With scalar-relativistic r²SCAN, we obtain for an isolated pair of neutral Na and Br atoms (lowest electronic state found, spin-unrestricted) a mean-square total spin ⟨S²⟩ at a distance of 1.8 Å of 0.00 and a mean-square total spin ⟨S²⟩ at a distance of 2 Å of 0.00.
With r2SCAN meta-GGA, we obtain for polar o-Hf0.5Zr0.5O2 with 3.12% of the cations replaced by Ba and 1.56% of the O sites left vacant as compensation (zero stress, one Zr16Hf15BaO63 special quasirandom structure (SQS)) (remark: not checked against measurements) an a lattice parameter of 5.288 Å, a cell length b of 5.054 Å and a lattice constant c of 5.107 Å.
Calculations on the etch step (*Si)2(*SiI)SiI + HI(g) → (*Si)(*SiI)SiI2 + *SiH (HI breaking the Si-Si back bond) on Si(100)-(2×1), with one I on each dimer atom (1.18 nm² cell) with r²SCAN+rVV10 (remark: includes the strain of a crowded layer) yield a Δμ_z per cell (TS − initial surface, z pointing out of the surface) of -0.08 e Å, a Hirshfeld (stockholder) charge of the reacting iodine atom in the activated complex of -0.12 e, a Hirshfeld (stockholder) charge of the reacting hydrogen atom in the activated complex of -0.04 e and an outward dipole moment of the cell with the products adsorbed, relative to the unreacted surface of 0.01 e Å.
With transition-state theory on RPBE-D3(0) on r²SCAN+rVV10 geometries, we obtain for one HCl molecule on free-standing pristine hexagonal bilayer SiO2 (remark: not checked against measurements; rough, by a factor of ten or more; no tunnelling) a log10 of the crossing frequency in s⁻¹ through a single pore from the gas at 1 bar, 25 °C of -24.8 and a log10 of the crossing frequency in s⁻¹ through a single pore from the gas at 1 bar, 400 °C of -8.2.
Calculations on aqueous-phase [As(H3SiO4)(OH)2] (trigonal pyramidal, singlet, ligand bound by 1 O, protonated at O ×3; ligand, in any protonation state: silicate) with ωB97M-V/SMD//B3LYP-D4 with no outer waters yield an intrinsic atomic orbital (IAO) charge of the As atom of 1.41 e, an intrinsic atomic orbital (IAO) charge of the H3SiO4 ligand of -0.56 e, an IAO group charge averaged over the hydroxide ligands of -0.42 e and a most positive IAO partial charge among the hydrogen atoms of 0.428 e.
With rev-vdW-DF2, we obtain for CH2CHCC(ads) on Ru(10-15) a net atoms-in-molecules (AIM) charge of the adsorbate of -0.84 e, a ΔWF on adsorption, 1.35 nm² per adsorbate of -0.19 eV and an ω_max of the adsorbate (harmonic) of 3114 cm⁻¹.
With rev-vdW-DF2, we obtain for ScCl on Al/Sc-terminated Al3Sc(111) in the presence of preadsorbed nitrogen (12.1 × 10¹⁴ atoms/cm²) (1.16 nm² of surface per periodic cell) (remark: the surface itself rearranges; the layer has a lower arrangement that the search missed; may include a further rebuilding of the surface) a shortest scandium-scandium bond from adsorbate to surface of 2.75 Å, a shortest interfacial Sc–Al bond, adsorbate Sc to surface Al of 3.00 Å, a shortest interfacial Cl–Al bond, adsorbate Cl to surface Al of 2.45 Å and a Sc-Cl bond length of the adsorbed species of 2.53 Å.
Calculations on the gas-phase electron-impact dissociative ionization e + Si(CF3)Cl2 → SiCl2⁺ + CF3 + 2e with ωB97M-V//ωB97X-D3(BJ) (remark: not checked against measurements) yield a thermochemical threshold at 0 K of 11.24 eV.
Calculations on the gas-phase dissociative ionization e⁻ + SnEtCl2 → SnCl2 + C2H5⁺ + 2 e⁻ with CCSD(T)//ωB97X-D3(BJ) (remark: not checked against measurements) yield a thermochemical threshold at 0 K of 8.94 eV.
Calculations on oxygen interstitial close to the amorphous HfO2/amorphous InGaZn4O7 interface (2.8 Å into the amorphous InGaZn4O7 from interface 1, bonded to 1 In + 1 O + 1 Zn at charge +1, bonded to 1 Ga + 3 Zn at charge -2) with TASK (remark: one site in one model; a metastable level in HSE06; the glass itself may hold the carrier; the defect moves or rebonds away from this site; its depth differs with its charge; the same calculation in HSE06 missed its lab check) yield a trap energy E_T − E_V for the 0/-1 transition, with respect to the a-InGaZn4O7 valence band of 0.64 eV and a trap energy E_T − E_V for the -1/-2 transition, with respect to the a-InGaZn4O7 valence band of 0.75 eV.
With transition-state theory on rev-vdW-DF2//r²SCAN+rVV10, we obtain for the reaction [O]* + MoCl5 → Cl* + [O]MoCl4 at a full inhibitor layer of butanoic acid (bound by nPrCOOH → C4H7O* + O* + ½ H2; 3.9 per nm²) on Mo(110) (clean surface) (lateral cell area 1.54 nm², under 10 Pa of gas) (remark: not checked against measurements; the adsorbed precursor is ionized, so this holds only at about one per cell; with estimated vibrations) a log10 of the net rate per site in s⁻¹ at 250 °C, ignoring competing reactions of -1.5, a log10 of the net rate per site in s⁻¹ at 400 °C, ignoring competing reactions of -1.4 and a log10 of the net rate per site in s⁻¹ at 550 °C, ignoring competing reactions of -1.3.
With CCSD(T)//ωB97X-D3(BJ), we obtain for gaseous V(O)H (name: hydridooxovanadium) (remark: not checked against measurements) an IP_vert of 8.39 eV, an IP_ad of 8.03 eV, an electron affinity (vertical) of 1.12 eV, an EA (adiabatic) of 1.24 eV and a vertical detachment energy (VDE) of the anion of 1.28 eV.